Simulation summary

We ran transition-state theory on rev-vdW-DF2//r2SCAN+rVV10 (no better than guessing on published processes) on the initial uptake of HfCl4 after the inhibitor (dimethylamino)trimethylsilane (100 Pa; a full layer wherever it stays) on clean TiN(100) vs. a-SiO2 with 4.1 OH/nm² (10 Pa precursor partial pressure) (remark: this method missed its lab check on sticking probabilities; first steps on ideal surfaces, not a film's selectivity; one patch of a glass that a learned potential made; the slab has a lower form; this approach missed its lab check on selectivity; uptake on SiO2 may be too high; uptake on TiN(100) may be too high) and found that its log10 of the uptake rate on TiN(100) over that on SiO2 at 150 °C is 16.5 and its log10 of the uptake rate on TiN(100) over that on SiO2 at 250 °C is 14.3.